Calculated properties

Crystal & Symmetry & Case & Theory & Remark & Computed E_g [eV] \\
\hline
BaCaZnP2 & Cmc21 & (100) surface, 6.3 Å film & HSE12s+SOC & - & 1.19 \\
FeIr2 (0 0 1) surface & C2/m, #12 & thickness t = 12.1 Å & HSE12s & not the ground state & 0.00 \\